DFT results

[r2SCAN] CaScZr2N4 (Imma, #74): calcium electric field gradient (V_zz) = 0.97 ×10²¹ V/m², calcium electric field gradient (EFG) asymmetry parameter = 0.31, unsigned quadrupole coupling constant (QCC) of Ca = 0.954 MHz, highest Ca NQR frequency = 0.202 MHz, scandium electric field gradient (V_zz) = 0.76 ×10²¹ V/m², scandium electric field gradient (EFG) asymmetry parameter = 0.54
[r2SCAN] Pd14AuSb (Amm2, #38): orbital-resolved DOS at E_F for Pd 4d (eV⁻¹ per Pd atom) = 1.23, orbital-resolved DOS at E_F for Au 5d (eV⁻¹ per Au atom) = 0.17, orbital-resolved DOS at E_F for Sb 5s (eV⁻¹ per Sb atom) = 0.11, orbital-resolved DOS at E_F for Sb 5p (eV⁻¹ per Sb atom) = 0.27
[r2SCAN] Y2ScAu6 (C2/m, #12): D(E_F) with spin-orbit interaction = 0.49 per eV per atom
[r2SCAN] Ti3TaZn2 (Pmmm) (remark: metallic, and in good metals electrons carry most of the heat): B/G ratio = 2.35, speed of sound (longitudinal) = 5.00 km s⁻¹, shear-wave speed c_s = 2.60 km s⁻¹, average sound velocity = 2.91 km s⁻¹, Debye temperature = 343 K, κ_ph,min = 0.89 W/m-K
[r2SCAN+rVV10 shifted to the HSE06 gap] In2GaCl3 (P-1, #2): calculated blueshift of the absorption onset from the bandgap = 0.39 eV, direct-transition absorption onset at α = 10 × 10⁴ cm⁻¹ = 2.82 eV, α at 589 nm (direct transitions only) = 1.6 per μm, ideal PCE at 0.5 μm absorber thickness (direct transitions only) = 19.8 %
[r2SCAN] Hf2GeP (P6_3/mmc, #194): unsigned quadrupole coupling constant (QCC) of Ge = 10.2 MHz, highest Ge NQR frequency = 1.70 MHz, phosphorus electric field gradient (V_zz) = 0.52 ×10²¹ V/m², phosphorus electric field gradient (EFG) asymmetry parameter = 0.00
[r2SCAN+U] V3O5F (Pmn2_1, #31): mean Bader atomic volume of vanadium = 7.2 Å³, mean Bader atomic volume of oxygen = 11.8 Å³, mean Bader atomic volume of fluorine = 11.5 Å³
[r2SCAN] Sc2ZnIn (Fm-3m, #225): orbital-resolved DOS at E_F for Sc 3d (eV⁻¹ per Sc atom) = 1.29, orbital-resolved DOS at E_F for Zn 3d (eV⁻¹ per Zn atom) = 0.015, orbital-resolved DOS at E_F for In 5s (eV⁻¹ per In atom) = 0.015, orbital-resolved DOS at E_F for In 5p (eV⁻¹ per In atom) = 0.067
[r2SCAN+rVV10 shifted to the HSE06 gap] C12H21N2NaS (P-1, #2): direct-transition absorption onset at α = 1 × 10⁴ cm⁻¹ = 4.06 eV, calculated blueshift of the absorption onset from the bandgap = 0.05 eV, direct-transition absorption onset at α = 10 × 10⁴ cm⁻¹ = 4.07 eV, α at 589 nm (direct transitions only) = 0.00 per μm, ideal PCE at 0.5 μm absorber thickness (direct transitions only) = 0.0 %
[r2SCAN+rVV10] δ-Sb2Te: volume-normalized absorption cross section of a small nanosphere in water (400–700 nm) = 7.2 μm²/μm³, volume-normalized absorption cross section of a small nanosphere in water (700–1350 nm) = 1.9 μm²/μm³
[r2SCAN] BaAgB9O15 (R3c): volume = 12.2 Å^3/atom
[r2SCAN+U] CuNi2(PO4)2 (P-1): mean Bader atomic volume of copper = 11.1 Å³, mean Bader atomic volume of nickel = 9.8 Å³, mean Bader atomic volume of phosphorus = 2.7 Å³, mean Bader atomic volume of oxygen = 13.3 Å³
[r2SCAN+U] Fr3V3O8 (P-3m1, #164): volume = 18.0 Å^3/atom
[r2SCAN+U] Ca3Cu2Ni(PO4)4 (P21): calculated E_gap = 2.15 eV
[HSE06] LuScO3 (P6_3/mmc, #194): calculated E_gap = 4.79 eV
[r2SCAN] Ni3Pt7 (C2/m, #12): logarithmic volume derivative of the magnetic moment = 0.86, K = 233 GPa
[r2SCAN] ScPd5Al4 (P4/mmm, #123): E_form = -0.89 eV per atom
[r2SCAN] V2Pd6Au (C2/m, #12): bulk modulus B = 173 GPa
[r2SCAN shifted to the HSE06 gap] RbWSbO6 (Ima2, #46): refractive index for 589 nm light polarised parallel to the a-axis = 1.98, b-axis refractive index at 589 nm = 2.02, real part of the refractive index for E ∥ c at 589 nm = 1.99
[HSE06] Mg3(TeO3)2Br2 (C2/m, #12): calculated E_gap = 4.47 eV
[r2SCAN] YSc3Al8 (R3m): orbital-resolved DOS at E_F for Y 4d (eV⁻¹ per Y atom) = 0.92, orbital-resolved DOS at E_F for Sc 3d (eV⁻¹ per Sc atom) = 1.05, orbital-resolved DOS at E_F for Al 3p (eV⁻¹ per Al atom) = 0.24
[r2SCAN+rVV10] RbC6HO4Cl2·2H2O (P2_1/c, #14): m_h* (∥ b) = 5.4 m0, effective mass of holes in a direction inclined at 28° to [101] = 8.3 m0
[r2SCAN+rVV10] RbGdTe2 (R-3m, #166): Gd-site μ_spin magnitude (incl. SOC) = 7.00 μB
[r2SCAN] HfTiAg4 (P4/mmm, #123): orbital-resolved DOS at E_F for Hf 5d (eV⁻¹ per Hf atom) = 0.66, orbital-resolved DOS at E_F for Ti 3d (eV⁻¹ per Ti atom) = 0.91, orbital-resolved DOS at E_F for Ag 4d (eV⁻¹ per Ag atom) = 0.032